Calculated properties

Formula	Space group	System	Method	Remark	Result
reaction Ir(C2H4)2(acac)* + H* → Ir(C2H4)2* + Hacac* on Ir(100)	-	Hacac: acetylacetone (enol), acac: acetylacetonate	harmonic transition-state theory on rev-vdW-DF2	this method missed its lab check on barriers; the saddle is only one stage's, and another may be higher; DFT didn't follow the whole path; an earlier saddle may be higher	log10 of the forward rate constant in s⁻¹ (200 °C, per site at unit coverages) 3.1; log10 of the forward rate constant in s⁻¹ (300 °C, per site at unit coverages) 4.8; log10 of the forward rate constant in s⁻¹ (400 °C, per site at unit coverages) 6.0
β-gallium sesquioxide	C2/m	(Zn_{Ga} + Zr_{Ga}) complex, charge +1, spin 1/2, on the Ga site with 4 O at a mean 1.84 Å and the Ga site with 6 O at a mean 2.00 Å, about C1 symmetry, nucleus: Zr with 6 O at 1.97 to 2.21 Å, part of the defect, 4.67 Å from the atom with the most spin	DD-PBE0 on HSE06 geometries	the isotropic part lacks core polarization	axial ⁹¹Zr hyperfine coupling b (A∥ = a + 2b) -0.11 MHz
ordered Ga₀.₇₅Al₀.₂₅P	P-43m	Tiᵢ, alloy with ordered site occupancies	r2SCAN with HSE06 band edges	a lower state may be missing	zero phonon line (electron capture at charge +2) 1.61 eV; relaxation energy (electron capture at charge +2) 0.11 eV; emission width at 300 K (electron capture at charge +2) 0.18 eV
Ni solute at the Σ9(114)[1-10] STGB in fcc Cu	-	optimal segregation site, A = 1.08 nm² per solute atom	r2SCAN	-	shortest Ni-Cu distance from the solute 2.44 Å; Bader charge of the Ni solute -0.08 e; Voronoi volume of the Ni solute 11.2 Å³
bare Si(100) surface, p(2×2) buckled-dimer reconstruction	-	reaction SiH2I2 → SiH2I* + I* (dissociative adsorption), cell area 1.18 nm²	r2SCAN+rVV10	-	zero-point correction to the adsorption energy before reaction 0.01 eV; zero-point correction to the reaction energy (from the separated reactants to the product) 0.02 eV
antipolar orthorhombic (Pbca) Hf0.5Zr0.5O2 with Sr on 6.25% of the cation sites and W on 6.25% of the cation sites	-	stress-free, one quasi-random Hf14Zr14Sr2W2O64 cell	HSE06 on r2SCAN+rVV10 geometries	not checked against measurements	energy relative to the polar Pca21 phase -7.1 meV per formula unit
AlH(CH3)2 adsorbed on Al-terminated NiAl(100)	-	-	optB88-vdW//rev-vdW-DF2	the same calculation in rev-vdW-DF2 missed its lab check; some starts fell apart, so it may be short-lived	adsorption energy (negative if bound) -2.15 eV; formation energy (against Al(s), CH4(g) and H2(g)) -0.54 eV
initially bare Ag(111), after adsorbing 13.9 H per nm²	-	reaction H(g) → H(surface), 0.86 nm² cell	RPBE//r2SCAN+rVV10	r2SCAN+rVV10 missed its lab check	mean reaction energy (from zero up to this coverage) -1.85 eV
corundum (aluminum(III) oxide)	-	(Cl_{O} + Cl_{O}) complex, charge +1, spin 1/2, about C1 symmetry, nucleus: O with 4 Al at 1.84 to 1.97 Å, 2.63 Å from the atom with the most spin	PBEsol on HSE06 geometries	this charge is never the stable one	isotropic ¹⁷O hyperfine coupling a -122 MHz; axial ¹⁷O hyperfine coupling b (A∥ = a + 2b) -10.3 MHz; quadrupole coupling eQVzz/h of ¹⁷O 1.72 MHz; net spin on the atom (in its Voronoi cell) 0.090 electrons
gaseous SbH2Cl	-	name: chlorodihydridoantimony	binary-encounter-Bethe (BEB) theory on G0W0 levels//ωB97X-D3(BJ)	not checked against measurements	total electron-impact ionization cross section at 12 eV 0.448 Å²; total electron-impact ionization cross section at 15 eV 1.98 Å²; total electron-impact ionization cross section at 20 eV 4.38 Å²; total electron-impact ionization cross section at 30 eV 7.31 Å²; total electron-impact ionization cross section at 50 eV 9.09 Å²; total electron-impact ionization cross section at 70 eV 9.09 Å²
Si2H6 adsorbed on fluorinated anatase TiO2(101), with 5.2 terminal F and 5.2 bridging F per nm²	-	coverage 0.86 per nm², intact	RPBE-D3//r2SCAN+rVV10	not checked against measurements; at best metastable, as a reacted form is lower in r2SCAN+rVV10	adsorption energy (negative if bound) -0.31 eV
wurtzite ZnS doped with 33.3% Mg on the cation sites	-	zero pressure, one Zn₃₂Mg₁₆S₄₈ SQS, single-domain state	r2SCAN	not checked against measurements	elastic constant C11 112 GPa; elastic constant C12 56 GPa; elastic constant C13 45 GPa; elastic constant C33 126 GPa; elastic constant C44 25 GPa
Mo(110)-(2×1)-O (θ = 1/2, 3-fold hollow sites)	-	reacted Hf(OtBu)4 (split into C12H27HfO3 (on O) and C4H9O (on Mo)), at a coverage of 0.55/nm²	r2SCAN on r2SCAN+rVV10 geometries	other products may be lower	work function with the adsorbate 4.23 eV
oxygen vacancy (V_O) in the vicinity of the Al₂O₃/In₀.₅Ga₀.₅As(110) interface	-	0.8 Å into the amorphous Al2O3 from interface 2, the lower (110) face of In0.5Ga0.5As against Al2O3, at a site bonded to 2 Al + 1 Ga, Fermi level at the VBM of In0.5Ga0.5As, against O2 molecules	HSE06	one site in one model; includes a wider rearrangement of the stack; not checked against measurements	formation energy (charge 0) 5.74 eV; formation energy (charge -1) 6.41 eV
amorphous In-Zn mixed oxide with a molar In-to-Zn ratio of 5:1	-	In atom (bonded to 5 O and 1 H; to 6 O without the defect; 1.96 Å from the defect) at an O vacancy holding one H (charge -1; as H on metal; the missing O was bonded to 3 In; nearest metals In at 1.9 Å, In at 2.0 Å, In at 3.4 Å, In at 3.5 Å and Zn at 3.5 Å)	r2SCAN	not checked against measurements; a learned potential made the glass; it may ionize in a larger cell; metals trap two of the electrons, and in HSE06 such forms are almost never as stable as charge +1; without the cell's charged background, about 0.2 eV higher per unit of positive charge; with the core hole its sign may differ	initial-state In 1s binding-energy shift (relative to its element's mean in the defect-free film) -0.23 eV; initial-state In 1s binding-energy shift (relative to the same atom without the defect) 0.42 eV
elemental tantalum (Ta)	Im-3m	Nᵢ, P_N₂ = 1 bar, solid solution only, compounds not considered	r2SCAN	this method missed its lab check on heats of solution; beyond the dilute limit, so only a formal value	log10 of the solubility in N atoms per host atom (100 °C) 35.6; log10 of the solubility in N atoms per host atom (400 °C) 17.9; log10 of the solubility in N atoms per host atom (800 °C) 9.8
protolytic elimination of HI from MoI₄ + HCOOH to form Mo(HCOO)I₃ in the gas phase	-	-	ωB97X-D3(BJ)	-	reaction entropy at 298 K and 1 bar -7.1 J/(mol K); zero-point contribution to the reaction enthalpy -13.2 kJ/mol
Sn-doped BaZrO₃ perovskite (4 Sn replacing Zr per 8 f.u.)	-	one special quasirandom structure, stress-free, space group P42/mmc	DD-PBE0 on r2SCAN+rVV10 geometries	not checked against measurements	theoretical band gap 5.01 eV
bare Al(111) surface	-	reaction Ni(CO)4 → Ni(CO)3* + CO* (dissociative adsorption), 1.10 nm² supercell	transition-state theory on r2SCAN+rVV10	this method missed its lab check on barriers; the saddle may be that of another motion	log10 of the rate constant of crossing the barrier in s⁻¹ (from an intermediate, 400 °C) 11.9
SiCl4 adsorbed on Si-terminated Mo3Si(110) precovered with 16.3 O per nm²	-	1.35 nm² cell	r2SCAN+rVV10//rev-vdW-DF2	the same calculation in rev-vdW-DF2 missed its lab check on clean surfaces; the surface itself rearranges; the layer rearranges into a lower form than its reference; the search may have missed a lower arrangement of the layer; may include a further rebuilding of the surface	adsorption energy (negative if bound) -0.48 eV; change in adsorption energy from the clean surface (positive if weaker) -0.01 eV
bare InP(110)	-	etch step *InCl + Cl2(g) → *InCl-Cl + Cl (on 1 P), where Cl is shared with In (Cl2 splitting its Cl-Cl bond; once the site has reacted with 1 Cl2), 1.47 nm² cell	RPBE//r2SCAN+rVV10	not checked against measurements	adsorption energy before reaction (negative if bound) -0.04 eV; reaction energy (from the separated reactants to the product) -1.61 eV
pristine (-111) facet of m-HfO₂	-	N atom (bonded to 3 Si, and to Hf of the surface) of intact adsorbed trisilylamine, at a coverage of 0.76/nm²	HSE06 ΔSCF on r2SCAN+rVV10 geometries	not checked against measurements; at best metastable, as a reacted form is lower	core-level N 1s binding-energy shift (relative to N bonded to 3 Si in gaseous SiH3(NSi2H6)) -0.57 eV
amorphous indium gallium zinc oxide with an atomic ratio of In:Ga:Zn = 2:3:1	-	Ga atom (bonded to 4 O; 3.45 Å from the defect) at an O vacancy holding one H (charge +1; as H on metal; the missing O was bonded to 1 In, 1 Ga and 1 Zn; nearest metals In at 1.7 Å, Zn at 2.1 Å, Ga at 2.4 Å, In at 3.2 Å and In at 3.4 Å)	LAK on r2SCAN geometries	such values missed their lab check; a learned potential made the glass; includes a lasting rearrangement of the glass	quadrupole coupling C_Q of ⁷¹Ga -14.1 MHz
the gas-phase oxidative addition IrCp + CH3OH → IrH(CH3O)Cp	-	-	transition-state theory with Eckart tunneling on PBE0-D3(BJ)//ωB97X-D3(BJ)	the same calculation in ωB97M-V missed its lab check on rates; needs a change of spin, so may be far slower; another path, which needs no crossing of spins, may set the rate; overstated, as the saddle lies below the reactants; may be far slower at low pressure; strong spin-orbit coupling is left out	log10 of the rate constant in cm³ molecule⁻¹ s⁻¹ (100 °C, singlet path, high-pressure limit) -9.4; log10 of the rate constant in cm³ molecule⁻¹ s⁻¹ (200 °C, singlet path, high-pressure limit) -9.4; log10 of the rate constant in cm³ molecule⁻¹ s⁻¹ (300 °C, singlet path, high-pressure limit) -9.6; log10 of the rate constant in cm³ molecule⁻¹ s⁻¹ (400 °C, singlet path, high-pressure limit) -10.1